crystal & case & functional & remark & band position with Morse anharmonic correction [cm⁻¹] \\
\hline
OH-terminated α-cristobalite SiO2(101) with 4.9 single Si-OH groups per nm² & band of the O-H stretch of weakly hydrogen-bonded OH bonded to Si (2 modes per cell) at the reacting site before the step O-H* + HfCl4 → O-HfCl3* + HCl, 1.6 nm² cell & r2SCAN+rVV10 & such values missed their lab check in r2SCAN+rVV10; rough for a hydrogen-bonded group & 3499 \\